Computed values

r2SCAN+U+rVV10 gives MnPdBr6 (space group C2/m, no. 12) a cell volume per atom of 27 Å^3/atom.
r2SCAN+rVV10 gives C18H18O (space group P2_1, no. 4) a cell volume per atom of 9 Å^3/atom.